Simulation summary

| Formula | System | Method | Result |
|---|---|---|---|
| tetragonal (P42/nmc) ZrO2 with Cd on 3.12% of the cation sites and compensating vacancies on 1.56% of the O sites | stress-free, one quasi-random Zr31CdO63 cell | r2SCAN+rVV10 | average dynamical charge of Cd, Born (transverse) 2.57 e; average dynamical charge of Zr, Born (transverse) 5.43 e; average dynamical charge of O, Born (transverse) -2.71 e |
| polar Pca2₁ HfO2 containing Cd on 9.38% of cation sites together with compensating O-site vacancies on 4.69% of O sites | zero external stress, random alloy modelled by one Hf29Cd3O61 SQS | r2SCAN+rVV10 | average dynamical charge of Cd, Born (transverse) 2.50 e; average dynamical charge of Hf, Born (transverse) 5.14 e; average dynamical charge of O, Born (transverse) -2.56 e |
| polar Pca2₁ HfO2 containing Cd on 6.25% of cation sites together with compensating O-site vacancies on 3.12% of O sites | zero external stress, random alloy modelled by one Hf30Cd2O62 SQS | r2SCAN+rVV10 | average dynamical charge of Cd, Born (transverse) 2.45 e; average dynamical charge of Hf, Born (transverse) 5.16 e; average dynamical charge of O, Born (transverse) -2.57 e |
| polar Pca2₁ Hf0.5Zr0.5O2 containing Cd on 6.25% of cation sites together with compensating O-site vacancies on 3.12% of O sites | zero external stress, random alloy modelled by one Hf15Zr15Cd2O62 SQS | r2SCAN+rVV10 | average dynamical charge of Cd, Born (transverse) 2.46 e; average dynamical charge of Hf, Born (transverse) 5.20 e; average dynamical charge of Zr, Born (transverse) 5.29 e; average dynamical charge of O, Born (transverse) -2.62 e |